According to r²SCAN, an In atom (bonded to 6 O; 3.90 Å from the defect) at an O vacancy (charge +2; the missing O was bonded to 2 In and 2 Zn; nearest metals Zn at 2.3 Å, In at 2.3 Å, In at 2.3 Å, Zn at 2.8 Å and Zn at 3.2 Å) in In-Ga-Zn oxide (amorphous, 1:1:2 metal atomic ratio) (remark: not checked against measurements; a learned potential made the glass; without the cell's charged background, about 0.2 eV higher per unit of positive charge; with the core hole its sign may differ) has an initial-state In 1s binding-energy shift (relative to its element's mean in the defect-free film) of 0.22 eV and an initial-state In 1s binding-energy shift (relative to the same atom without the defect) of 0.40 eV.
At the r²SCAN level, an In atom (bonded to 6 O; 3.04 Å from the defect) at interstitial H (charge +1; as a hydroxyl; nearest metals Ga at 2.4 Å, In at 2.6 Å, In at 2.7 Å, Zn at 2.8 Å and In at 3.0 Å) in In-Ga-Zn oxide (amorphous, 3:1:1 metal atomic ratio) (remark: not checked against measurements; a learned potential made the glass; without the cell's charged background, about 0.2 eV higher per unit of positive charge; with the core hole its sign may differ) shows an initial-state In 1s binding-energy shift (relative to its element's mean in the defect-free film) of 0.47 eV and an initial-state In 1s binding-energy shift (relative to the same atom without the defect) of 0.17 eV.
According to r²SCAN, an In atom (bonded to 6 O; 2.81 Å from the defect) at interstitial H (charge +1; as a hydroxyl; nearest metals Zn at 2.4 Å, In at 2.6 Å, Zn at 2.7 Å, In at 2.7 Å and In at 2.8 Å) in amorphous oxide of In and Zn in the atomic ratio 5:1 (remark: not checked against measurements; a learned potential made the glass; without the cell's charged background, about 0.2 eV higher per unit of positive charge; with the core hole its sign may differ) has an initial-state In 1s binding-energy shift (relative to its element's mean in the defect-free film) of 0.32 eV and an initial-state In 1s binding-energy shift (relative to the same atom without the defect) of 0.34 eV.
At the r²SCAN level, an In atom (bonded to 6 O; to 5 O without the defect; 2.93 Å from the defect) at interstitial H (charge -1; as a hydroxyl; nearest metals In at 2.4 Å, In at 2.5 Å, In at 2.7 Å, In at 2.9 Å and In at 2.9 Å) in In2O3 with an amorphous structure (remark: not checked against measurements; a learned potential made the glass; it may ionize in a larger cell; metals trap two of the electrons, and in HSE06 such forms are almost never as stable as charge +1; includes a lasting rearrangement of the glass; without the cell's charged background, about 0.2 eV higher per unit of positive charge; with the core hole its sign may differ) shows an initial-state In 1s binding-energy shift (relative to its element's mean in the defect-free film) of -0.21 eV and an initial-state In 1s binding-energy shift (relative to the same atom without the defect) of -0.11 eV.
According to r²SCAN, an In atom (bonded to 5 O; 3.85 Å from the defect) at an O vacancy (charge +2; the missing O was bonded to 2 In and 1 Ga; nearest metals Ga at 2.0 Å, In at 2.2 Å, In at 2.6 Å, In at 3.0 Å and Ga at 3.4 Å) in amorphous oxide of In and Ga in the atomic ratio 2:1 (remark: not checked against measurements; a learned potential made the glass; without the cell's charged background, about 0.2 eV higher per unit of positive charge; with the core hole its sign may differ) has an initial-state In 1s binding-energy shift (relative to its element's mean in the defect-free film) of -0.13 eV and an initial-state In 1s binding-energy shift (relative to the same atom without the defect) of 0.07 eV.
According to r²SCAN, an In atom (bonded to 6 O; 3.11 Å from the defect) at interstitial H (charge -1; as a hydroxyl; nearest metals Ga at 2.4 Å, In at 2.7 Å, Ga at 2.8 Å, Ga at 3.0 Å and Ga at 3.0 Å) in In-Ga-Zn oxide (amorphous, 3:2:1 metal atomic ratio) (remark: not checked against measurements; a learned potential made the glass; metals trap two of the electrons, and in HSE06 such forms are almost never as stable as charge +1; without the cell's charged background, about 0.2 eV higher per unit of positive charge; with the core hole its sign may differ) has an initial-state In 1s binding-energy shift (relative to its element's mean in the defect-free film) of -0.40 eV and an initial-state In 1s binding-energy shift (relative to the same atom without the defect) of 0.42 eV.
At the r²SCAN level, an In atom (bonded to 5 O; 3.63 Å from the defect) at an O vacancy holding two H (charge 0; as two H on metals; the missing O was bonded to 4 Zn; nearest metals Zn at 1.7 Å, Zn at 2.0 Å, Zn at 2.5 Å, Zn at 3.1 Å and Zn at 3.4 Å) in amorphous oxide of In and Zn in the atomic ratio 1:3 (remark: not checked against measurements; a learned potential made the glass; includes a lasting rearrangement of the glass; with the core hole its sign may differ) shows an initial-state In 1s binding-energy shift (relative to its element's mean in the defect-free film) of 0.17 eV and an initial-state In 1s binding-energy shift (relative to the same atom without the defect) of -0.13 eV.
At the r²SCAN level, an In atom (with a share of the trapped electrons; neighbours O at 2.08, 2.11 and 2.18 Å; nearest metal Ga at 2.71 Å; 1.66 Å from the defect) at an O vacancy (charge 0; the missing O was bonded to 2 In and 1 Ga; nearest metals Ga at 1.5 Å, In at 1.7 Å, In at 2.5 Å, Ga at 2.8 Å and Zn at 3.1 Å) in In-Ga-Zn oxide (amorphous, 2:3:1 metal atomic ratio) (remark: not checked against measurements; a learned potential made the glass; with the core hole its sign may differ) shows an initial-state In 1s binding-energy shift (relative to its element's mean in the defect-free film) of 0.14 eV and an initial-state In 1s binding-energy shift (relative to the same atom without the defect) of 0.16 eV.
According to r²SCAN, an In atom (bonded to 5 O; 3.08 Å from the defect) at interstitial H (charge -1; as H on metal; nearest metals Zn at 1.8 Å, In at 1.9 Å, Ga at 2.9 Å, Zn at 2.9 Å and In at 3.1 Å) in In-Ga-Zn oxide (amorphous, 1:4:1 metal atomic ratio) (remark: not checked against measurements; a learned potential made the glass; usually not the lowest form at this charge; without the cell's charged background, about 0.2 eV higher per unit of positive charge; with the core hole its sign may differ) has an initial-state In 1s binding-energy shift (relative to its element's mean in the defect-free film) of 0.28 eV and an initial-state In 1s binding-energy shift (relative to the same atom without the defect) of -0.01 eV.
According to r²SCAN, an In atom (with a share of the trapped electrons; neighbours O at 2.14, 2.31, 2.31 and 2.45 Å; nearest metal In at 2.91 Å; 4.28 Å from the defect) at interstitial H (charge -1; as a hydroxyl; nearest metals Ga at 2.7 Å, Ga at 2.7 Å, In at 2.8 Å, In at 2.8 Å and Ga at 3.2 Å) in amorphous oxide of In and Ga in the atomic ratio 3:1 (remark: not checked against measurements; a learned potential made the glass; metals trap two of the electrons, and in HSE06 such forms are almost never as stable as charge +1; includes a lasting rearrangement of the glass; without the cell's charged background, about 0.2 eV higher per unit of positive charge; with the core hole its sign may differ) has an initial-state In 1s binding-energy shift (relative to its element's mean in the defect-free film) of 0.38 eV and an initial-state In 1s binding-energy shift (relative to the same atom without the defect) of 0.30 eV.
At the r²SCAN level, an In atom (neighbours O at 2.08, 2.12, 2.14, 2.17 and 2.26 Å; nearest metal Zn at 2.92 Å; 2.4 Å from the defect) at an O vacancy (charge +2; the missing O was bonded to 4 In; nearest metals In at 2.1 Å, In at 2.4 Å, In at 2.4 Å, In at 2.7 Å and In at 3.6 Å) in amorphous In-Ga-Zn oxide (In:Ga:Zn = 10:1:1) (remark: not checked against measurements; a learned potential made the glass; without the cell's charged background, about 0.2 eV higher per unit of positive charge; with the core hole its sign may differ) shows an initial-state In 1s binding-energy shift (relative to its element's mean in the defect-free film) of 0.23 eV and an initial-state In 1s binding-energy shift (relative to the same atom without the defect) of 0.65 eV.
At the r²SCAN level, an In atom (bonded to 5 O; 3.36 Å from the defect) at an O vacancy with one H 4.3 Å away (charge -1; as H on metal; the missing O was bonded to 1 In and 2 Ga; the metals nearest to the vacant site are Ga at 1.6 Å, Ga at 1.7 Å, In at 1.8 Å, Ga at 2.7 Å and Ga at 4.2 Å) in amorphous oxide of In and Ga in the atomic ratio 1:1 (remark: not checked against measurements; a learned potential made the glass; metals trap two of the electrons, and in HSE06 such forms are almost never as stable as charge +1; without the cell's charged background, about 0.2 eV higher per unit of positive charge; with the core hole its sign may differ) shows an initial-state In 1s binding-energy shift (relative to its element's mean in the defect-free film) of 0.39 eV and an initial-state In 1s binding-energy shift (relative to the same atom without the defect) of -0.12 eV.
At the r²SCAN level, an In atom (bonded to 5 O; 3.31 Å from the defect) at an O vacancy holding two H (charge 0; as two H on metals; the missing O was bonded to 1 In and 2 Zn; nearest metals Zn at 1.9 Å, In at 2.1 Å, Zn at 2.1 Å, Zn at 2.8 Å and Zn at 3.0 Å) in In-Ga-Zn oxide (amorphous, 5:1:6 metal atomic ratio) (remark: not checked against measurements; a learned potential made the glass; includes a lasting rearrangement of the glass; with the core hole its sign may differ) shows an initial-state In 1s binding-energy shift (relative to its element's mean in the defect-free film) of -0.31 eV and an initial-state In 1s binding-energy shift (relative to the same atom without the defect) of 0.05 eV.
At the r²SCAN level, an In atom (bonded to 6 O; 3.70 Å from the defect) at interstitial H (charge -1; as a hydroxyl; nearest metals Ga at 2.5 Å, Ga at 2.6 Å, In at 2.7 Å, In at 3.2 Å and Ga at 3.2 Å) in amorphous oxide of In and Ga in the atomic ratio 1:2 (remark: not checked against measurements; a learned potential made the glass; metals trap two of the electrons, and in HSE06 such forms are almost never as stable as charge +1; without the cell's charged background, about 0.2 eV higher per unit of positive charge; with the core hole its sign may differ) shows an initial-state In 1s binding-energy shift (relative to its element's mean in the defect-free film) of -0.33 eV and an initial-state In 1s binding-energy shift (relative to the same atom without the defect) of -0.06 eV.
At the r²SCAN level, an In atom (bonded to 5 O; 3.61 Å from the defect) at an O vacancy (charge +2; the missing O was bonded to 2 In and 2 Zn; nearest metals In at 2.1 Å, Zn at 2.2 Å, In at 2.6 Å, Zn at 2.8 Å and In at 3.4 Å) in amorphous In-Ga-Zn oxide (In:Ga:Zn = 5:1:3) (remark: not checked against measurements; a learned potential made the glass; without the cell's charged background, about 0.2 eV higher per unit of positive charge; with the core hole its sign may differ) shows an initial-state In 1s binding-energy shift (relative to its element's mean in the defect-free film) of 0.31 eV and an initial-state In 1s binding-energy shift (relative to the same atom without the defect) of 0.01 eV.
At the r²SCAN level, an In atom (bonded to 5 O and 1 H; to 6 O without the defect; 1.94 Å from the defect) at an O vacancy holding two H (charge +2; as one H on metal and a hydroxyl; the missing O was bonded to 4 In; nearest metals In at 1.9 Å, In at 2.0 Å, In at 2.4 Å, In at 2.6 Å and In at 3.3 Å) in amorphous In-Zn oxide (In:Zn = 2:1) (remark: not checked against measurements; a learned potential made the glass; includes a lasting rearrangement of the glass; without the cell's charged background, about 0.2 eV higher per unit of positive charge; with the core hole its sign may differ) shows an initial-state In 1s binding-energy shift (relative to its element's mean in the defect-free film) of 0.03 eV and an initial-state In 1s binding-energy shift (relative to the same atom without the defect) of 0.79 eV.
At the r²SCAN level, an In atom (neighbours O at 2.12, 2.14, 2.15, 2.17 and 2.24 Å; H at 2.07 Å; nearest metal In at 3.18 Å; 2.07 Å from the defect) at an O vacancy holding two H (charge +2; as one H on metal and a hydroxyl; the missing O was bonded to 3 In; nearest metals In at 2.1 Å, In at 2.1 Å, In at 2.2 Å, In at 3.0 Å and In at 3.5 Å) in In-Ga-Zn oxide (amorphous, 4:1:1 metal atomic ratio) (remark: not checked against measurements; a learned potential made the glass; the structure isn't a minimum in HSE06; without the cell's charged background, about 0.2 eV higher per unit of positive charge; with the core hole its sign may differ) shows an initial-state In 1s binding-energy shift (relative to its element's mean in the defect-free film) of 0.37 eV and an initial-state In 1s binding-energy shift (relative to the same atom without the defect) of 0.42 eV.
At the r²SCAN level, an In atom (bonded to 4 O and 1 H; to 5 O without the defect; 1.92 Å from the defect) at an O vacancy with one H 3.6 Å away (charge -1; as H on metal; the missing O was bonded to 1 In and 3 Zn; the metals nearest to the vacant site are In at 2.0 Å, Zn at 2.1 Å, In at 2.4 Å, In at 2.6 Å and Zn at 3.1 Å) in amorphous oxide of In and Zn in the atomic ratio 1:1 (remark: not checked against measurements; a learned potential made the glass; it may ionize in a larger cell; metals trap two of the electrons, and in HSE06 such forms are almost never as stable as charge +1; without the cell's charged background, about 0.2 eV higher per unit of positive charge; with the core hole its sign may differ) shows an initial-state In 1s binding-energy shift (relative to its element's mean in the defect-free film) of 0.07 eV and an initial-state In 1s binding-energy shift (relative to the same atom without the defect) of 0.12 eV.
According to r²SCAN, an In atom (bonded to 5 O; 3.76 Å from the defect) at an O vacancy holding one H (charge -1; as H on metal; the missing O was bonded to 3 In and 1 Ga; nearest metals Ga at 1.8 Å, In at 2.2 Å, In at 2.4 Å, In at 2.5 Å and Ga at 3.4 Å) in In-Ga-Zn oxide (amorphous, 2:1:2 metal atomic ratio) (remark: not checked against measurements; a learned potential made the glass; it may ionize in a larger cell; metals trap two of the electrons, and in HSE06 such forms are almost never as stable as charge +1; without the cell's charged background, about 0.2 eV higher per unit of positive charge; with the core hole its sign may differ) has an initial-state In 1s binding-energy shift (relative to its element's mean in the defect-free film) of -0.28 eV and an initial-state In 1s binding-energy shift (relative to the same atom without the defect) of -0.28 eV.
At the r²SCAN level, an In atom (neighbours O at 2.08, 2.25, 2.26, 2.27 and 2.29 Å; H at 1.97 Å; nearest metal Zn at 2.91 Å; 1.97 Å from the defect) at an O vacancy holding one H (charge -1; as H on metal; the missing O was bonded to 3 In and 1 Zn; nearest metals In at 2.0 Å, In at 2.1 Å, Zn at 2.4 Å, Zn at 3.2 Å and Zn at 3.2 Å) in In-Ga-Zn oxide (amorphous, 2:1:3 metal atomic ratio) (remark: not checked against measurements; a learned potential made the glass; it may ionize in a larger cell; metals trap two of the electrons, and in HSE06 such forms are almost never as stable as charge +1; includes a lasting rearrangement of the glass; without the cell's charged background, about 0.2 eV higher per unit of positive charge; with the core hole its sign may differ) shows an initial-state In 1s binding-energy shift (relative to its element's mean in the defect-free film) of 0.23 eV and an initial-state In 1s binding-energy shift (relative to the same atom without the defect) of 0.10 eV.
According to r²SCAN, an In atom (bonded to 5 O; to 6 O without the defect; 2.31 Å from the defect) at an O vacancy holding one H (charge -1; as H on metal; the missing O was bonded to 2 In and 1 Ga; nearest metals Zn at 1.6 Å, Ga at 1.7 Å, In at 2.3 Å, In at 2.5 Å and In at 3.7 Å) in In-Ga-Zn oxide (amorphous, 1:2:1 metal atomic ratio) (remark: not checked against measurements; a learned potential made the glass; metals trap two of the electrons, and in HSE06 such forms are almost never as stable as charge +1; without the cell's charged background, about 0.2 eV higher per unit of positive charge; with the core hole its sign may differ) has an initial-state In 1s binding-energy shift (relative to its element's mean in the defect-free film) of 0.30 eV and an initial-state In 1s binding-energy shift (relative to the same atom without the defect) of 0.43 eV.
According to r²SCAN, an In atom (bonded to 5 O; 3.93 Å from the defect) at an O vacancy with one H 3.2 Å away (charge -1; as H on metal; the missing O was bonded to 3 In and 1 Ga; the metals nearest to the vacant site are Zn at 1.4 Å, In at 1.8 Å, In at 2.3 Å, Ga at 3.0 Å and Ga at 3.5 Å) in amorphous InGaZnO4 of low density (5.53 g/cm³) (remark: not checked against measurements; a learned potential made the glass; metals trap two of the electrons, and in HSE06 such forms are almost never as stable as charge +1; includes a lasting rearrangement of the glass; without the cell's charged background, about 0.2 eV higher per unit of positive charge; with the core hole its sign may differ) has an initial-state In 1s binding-energy shift (relative to its element's mean in the defect-free film) of 0.30 eV and an initial-state In 1s binding-energy shift (relative to the same atom without the defect) of 0.03 eV.
According to r²SCAN, an In atom (bonded to 5 O; to 6 O without the defect; 2.10 Å from the defect) at an O vacancy with one H 3.3 Å away (charge -1; as H on metal; the missing O was bonded to 3 In and 1 Zn; the metals nearest to the vacant site are In at 1.7 Å, In at 2.1 Å, In at 2.5 Å, In at 2.7 Å and Zn at 3.7 Å) in In-Ga-Zn oxide (amorphous, 3:1:2 metal atomic ratio) (remark: not checked against measurements; a learned potential made the glass; it may ionize in a larger cell; metals trap two of the electrons, and in HSE06 such forms are almost never as stable as charge +1; without the cell's charged background, about 0.2 eV higher per unit of positive charge; with the core hole its sign may differ) has an initial-state In 1s binding-energy shift (relative to its element's mean in the defect-free film) of 0.31 eV and an initial-state In 1s binding-energy shift (relative to the same atom without the defect) of 0.42 eV.
At the r²SCAN level, an In atom (bonded to 5 O; 2.56 Å from the defect) at an O vacancy holding one H (charge -1; as H on metal; the missing O was bonded to 1 In and 3 Zn; nearest metals Zn at 1.9 Å, Zn at 2.1 Å, In at 2.3 Å, Zn at 2.4 Å and Zn at 2.8 Å) in amorphous In-Zn oxide (In:Zn = 1:2) (remark: not checked against measurements; a learned potential made the glass; it may ionize in a larger cell; metals trap two of the electrons, and in HSE06 such forms are almost never as stable as charge +1; without the cell's charged background, about 0.2 eV higher per unit of positive charge; with the core hole its sign may differ) shows an initial-state In 1s binding-energy shift (relative to its element's mean in the defect-free film) of 0.03 eV and an initial-state In 1s binding-energy shift (relative to the same atom without the defect) of -0.05 eV.